Calculated properties

DFT-LDA run on TiO2 in the rutile structure, (101) film strained 50% of the way to the lattice of MoO2, space group P1, the ideal rutile cell's axes (remark: the same calculation in PBEsol on the r2SCAN+rVV10 structure missed its lab check; its symmetry isn't settled) finished: ε_∞ along a = 7.06, clamped-ion permittivity along the b axis = 7.24, high-frequency relative permittivity parallel to the c axis = 8.88
HISS run on monoclinic hafnium dioxide in P21/c, N dopant on an O site (N_{O}), on the O site with 3 Hf neighbours at a mean 2.08 Å, net spin 1 μB at charge +4 and 0 μB at charge +3, in a metastable form at charge +3 (remark: it has rearranged away from the named sites; one charge is never the lowest (negative U); the host also self-traps holes; such values missed their lab check) finished: vertical transition energy for radiative hole capture, initial charge state +3 = 0.29 eV, optical ionization energy (vertical) for hole detrapping from charge +4 = 4.12 eV
ωB97M-V//ωB97X-D3(BJ) run on gas-phase protolysis Ir(acac)(CO)2 + HCl → IrCl(CO)2 + Hacac, Hacac: acetylacetone (enol), acac: acetylacetonate (remark: this method missed its lab check on activation energies; the saddle lies below the separated products) finished: Δ‡H at 298 K (singlet PES, referenced to separated reactants) = 66.8 kJ/mol
ωB97X-D3(BJ) run on gaseous Sc(NCO)3, name: tris(isocyanato)scandium finished: zero-point energy E_ZP = 1.083 eV
ωB97M-V//ωB97X-D3(BJ) run on the gas-phase dissociation SiMe2(OEt)⁺ → SiMe(OEt) + CH3⁺ (remark: not checked against measurements) finished: dissociation energy at 0 K = 6.06 eV
RPBE run on nickel, substitutional Li (Li_{Ni}) (remark: this method missed its lab check) finished: relaxation volume = 0.1 Å³, rate of change of formation energy with (111) in-plane biaxial tensile strain = -2 meV/%, strain derivative of the defect formation energy under uniaxial tension along [100] = 0 meV/%
HSE06 hybrid DFT run on Ca,O-codoped wurtzite Al0.67Sc0.33N with 4.17% of the cation sites occupied by Ca and 4.17% of the anion sites by O, stress-free, one quasi-random Al30Sc16Ca2N46O2 cell finished: piezoelectrically stiffened longitudinal sound velocity along the c axis = 8.56 km/s
PBEsol + Landauer transport run on S substituting for Co at the Σ3 (112)[1-10] symmetric tilt grain boundary in fluorite CoSi2, 0.96 solute atoms per nm² (remark: the same calculation in r2SCAN missed its lab check on pure metals' clean boundaries; may not be converged) finished: excess specific resistance relative to the clean boundary = -0.21 fΩ m², specific resistance (resistance × area) = 1.39 fΩ m², mean probability of electron backscattering at the interface = 53.2 %, area-normalised Landauer conductance, G/A = 0.3823 ×10¹⁵ S/m²
HSE06 on r2SCAN geometries run on amorphous In-Ga-Zn oxide (In:Ga:Zn = 1:3:2), Ga atom (neighbours O at 1.82, 1.84, 1.84 and 1.86 Å; nearest metal Zn at 2.99 Å; 4.45 Å from the defect) at an O vacancy (charge +1; the missing O was bonded to 2 Ga and 2 Zn; nearest metals Zn at 1.4 Å, Ga at 1.8 Å, Zn at 2.3 Å, Ga at 2.3 Å and Ga at 3.4 Å) (remark: a learned potential made the glass; this form is never the stable one in HSE06) finished: spin-up minus spin-down s-electron count in the atomic PAW sphere = 0.002 electrons, l = 1 projected spin population in the atom's PAW augmentation sphere = 0.003 electrons, d spin density integrated over the atom's PAW sphere = 0.001 electrons
r2SCAN + spin-orbit coupling run on orthorhombic IrV2B2 in Pnnm, r2SCAN structure, axes c < a < b finished: ⟨v_F⟩ = 2.97 ×10⁵ m/s
r2SCAN meta-GGA run on amorphous Ga2O3, Ga atom (bonded to 4 O at 1.82 to 2.00 Å), defect-free, quenched sample 4 (remark: such values missed their lab check; a learned potential made the glass) finished: C_Q(⁷¹Ga) = 25.8 MHz, EFG asymmetry parameter η = 0.50
DD-PBE0 on HSE06 geometries run on β-trisilicon tetranitride, S dopant on a N site (S_{N}), charge -2, spin 1/2, on the N site with 3 Si at a mean 1.74 Å, about C1 symmetry, nucleus: Si with 4 N at 1.71 to 1.75 Å, 3.04 Å from the atom with the most spin (remark: this charge is never the stable one) finished: Voronoi spin population of the atom = 0.018 electrons
RPBE//rev-vdW-DF2 run on surface reaction Si2H6_ads → SiH3SiH2_ads + H_ads on Mo(110) with 8.9 × 10¹⁴ cm⁻² of preadsorbed Cl, 1.12 nm² cell (remark: the layer rearranges into a higher form than its reference, and a lower one may exist; the barrier may be far too high, as the top wasn't joined to the reactant; getting through the layer probably has a higher barrier; no saddle, as the path falls straight to the products) finished: apparent barrier along the proposed path, referenced to the gas-phase reactant = 1.67 eV
B2GP-PLYP-D3(BJ)//ωB97X-D3(BJ) run on the gas-phase dissociative electron attachment e⁻ + NiF(dmamp) → Ni(dmamp) + F⁻, dmamp: 1-dimethylamino-2-methyl-2-propoxo (remark: not checked against measurements; spin-contaminated; an electronic state is unsure) finished: thermodynamic threshold energy at 0 K = 2.60 eV
PBEsol on r2SCAN geometries run on additional bismuth atom in the amorphous SiO2 matrix, charge +2, Fermi level at mid-gap, mean over cells' lowest sites (remark: not checked against measurements; a learned potential made the glass) finished: solution energy referenced to bulk Bi = 4.18 eV, E_sol (ref. free Bi atom) = 1.28 eV
transition-state theory on PBE0-D3(BJ) run on the gas-phase reaction Ru(EtCp)2 + H2O → Ru(EtCp)(OH) + EtCpH (remark: not checked against measurements; the saddle lies below the separated products; the barrier from the reactants' complex may be much higher) finished: log10 of the effective first-order rate constant in s⁻¹ for 100 Pa of coreactant at 200 °C = -19.6, log10 of the effective first-order rate constant in s⁻¹ for 100 Pa of coreactant at 300 °C = -15.1, log10 of the effective first-order rate constant in s⁻¹ for 100 Pa of coreactant at 400 °C = -12.5